Within HSE06, the (10-10) surface of LiEu4(CN2)3I3 (space group P63/mmc) (ending in Eu over EuN4, from the bulk band edges) is found to have a CBM depth below vacuum of -0.38 eV.
post-perovskite CaPtO₃(100) surface (CaPtO₃ termination above CaPtO₃) was studied in r2SCAN, where its surface energy per unit area equals 2.36 J/m2.
Cl_O in Ca₉CdO₁₀ (space group C2/m, monoclinic) (site 8j at 0.25 0.1 0.25) was studied in r2SCAN with HSE06 band edges (remark: further charges may be stable), where its unpaired electron number in the q = +1 state equals 0.00 and its unpaired electron number in the q = 0 state equals 1.
BaCoP₂O₇(010) surface (space group P1̄, triclinic) (CoO₂ termination above O) was studied in r2SCAN+U, where its calculated energy gap at the surface equals 3.85 eV.
Within r2SCAN, Fe₃Al₈(101̄) surface (space group C2/c, monoclinic) (2 Al termination above Al) is found to have an E_vac − EF of 3.46 eV.
cubic NbC(110) surface (NbC termination above NbC) was studied in r2SCAN, where its outward relaxation of surface Nb atoms relative to the slab center equals -0.19 Å and its outward relaxation of surface C atoms relative to the slab center equals -0.01 Å.
V on Ga's site in Ga4SbAs3 (space group P-43m) was studied in r2SCAN+rVV10 with HSE06 band edges, where its unpaired electron number in the q = 0 state equals 2.
The (001) surface of Li2Cu2TeO6 (space group C2/m) (ending in half a plane of Li over 2 O, pattern: 1 of 2 that end so) was studied in r2SCAN, where its outward relaxation of surface Li atoms relative to the slab center equals -0.39 Å.
Within r2SCAN+rVV10, a random substitutional alloy of Sr₀.₇₄₃Ge₀.₂₅₇Te (space group Fm3̄m, cubic) is found to have a formation enthalpy of -1.46 eV per atom.
A random substitutional alloy of Sc₀.₈₇₅Lu₀.₁₂₅VO₄ (space group I4₁/amd, tetragonal) was studied in r2SCAN, where its average first-neighbour Lu–O interatomic distance equals 2.31 Å and its average first-neighbour Sc–O interatomic distance equals 2.25 Å.
AlSe₂ (space group C2/m, monoclinic) was studied in r2SCAN+rVV10, where its layer thickness between outermost atomic planes equals 3.25 Å, its lattice strain on going from bulk to free-standing monolayer equals 0.0 %, its interlayer spacing in the crystal equals 5.64 Å and its shortest interatomic distance between layers equals 3.35 Å.
Within r2SCAN+rVV10, C₂₄H₂₀N₂O₁₀Pb₂ (space group P1̄, triclinic) is found to have a H–O nearest-neighbor distance of 0.97 Å, a H–C nearest-neighbor distance of 1.08 Å, a C–O nearest-neighbor distance of 1.24 Å, a N–C nearest-neighbor distance of 1.33 Å, a C–C nearest-neighbor distance of 1.39 Å and a Pb–O nearest-neighbor distance of 2.35 Å.
double perovskite Mn₂CrSbO₆(001) surface (Mn₂O₂ termination above 2 O and, on the other side, 2 O termination above CrSb) was studied in r2SCAN+U, where its mean E_surf equals 1.39 J/m2, its occupied surface-state energy referenced to the valence band top equals 0.55 eV, its energy of the lowest unoccupied surface state below the CBM equals 0.84 eV and its mean direction-averaged surface stress (tensile positive) equals 0.8 N/m.
Within HSE06, Cl migration by the interstitial mechanism in LiTaO3 (space group R3c) (rhombohedral, charge +1) is found to have an energy barrier for three-dimensional migration of 0.96 eV.
Within r2SCAN with HSE06 band edges, Va_Zn in ZnBeGe₂N₄ (space group I4̄, tetragonal) (in equilibrium with the phases into which the crystal would decompose) is found to have an energy of defect formation with the Fermi level at the gap centre of 4.35 eV.
Within r2SCAN+rVV10, defect chalcopyrite CdGa₂Se₄(102) surface (space group I4̄, tetragonal) (Se termination above CdGa₂Se₃, from the bulk band edges) is found to have an ionization potential of 6.40 eV.